crystal & case & functional & remark & Zn 2p3/2 core-level shift with respect to the substrate line [eV] \\
\hline
amorphous InGaZnO4 with 6.9 OH per nm² & surface Zn atom (bonded to 4 O, and to F of the adsorbate; 1.3 Å below the adsorbate-free surface's top heavy atom) beside reacted F2 (split into F (on Ga and Zn) and F (on Ga)), coverage 0.86 per nm² & HSE06 ΔSCF on r²SCAN+rVV10 geometries & its lab check passed, but had no case like this; one small patch, and a learned potential made the glass; the surface is metastable, as it has a lower form; other products may be lower & 0.36 \\